DFT results

β-Ga2O3(010)/Lu interface
functional: r²SCAN with HSE06 band edges
remark: this method failed its lab check
electron barrier: 0.31 eV
hole barrier: 3.87 eV

Sc substituting for Ni at the NiSi(100)/Si(111) interface, 2D concentration of 1.3×10¹⁴ atoms per cm²
functional: r²SCAN
remark: another sort of site lies lower; an idealized interface; this method failed its lab check
electron barrier: 0.36 eV
hole barrier: 0.41 eV

YF3(010) covered by ThTe(110)
functional: r²SCAN+rVV10 with HSE06 band edges
remark: this method failed a lab check: a barrier's change between two metals on one substrate
electron barrier: 1.96 eV
hole barrier: 8.36 eV

AlAs(001)/Zr2Ga interface
functional: r²SCAN with HSE06 band edges
remark: this method failed its lab check
electron barrier: 0.58 eV
hole barrier: 1.41 eV

InP(001)/NbPt2 interface
functional: r²SCAN with HSE06 band edges
remark: this method failed its lab check
electron barrier: 0.49 eV
hole barrier: 0.85 eV

Fm-3m VN(100) on P-6m2 InSe(0001)
functional: r²SCAN+rVV10 with HSE06 band edges
remark: this method failed a lab check: a barrier's change between two metals on one substrate
electron barrier: -0.36 eV
hole barrier: 1.46 eV

Fm-3m TbAs(100) on Pn-3m SiC2N4(100)
functional: r²SCAN+rVV10 with HSE06 band edges
remark: this method failed a lab check: a barrier's change between two metals on one substrate; 4f levels left out
electron barrier: 3.04 eV
hole barrier: 2.52 eV

Pnma Pt2Ge3(100) on Pnnm CaBr2(100)
functional: r²SCAN+rVV10 with HSE06 band edges
remark: this method failed a lab check: a barrier's change between two metals on one substrate
electron barrier: 2.95 eV
hole barrier: 2.94 eV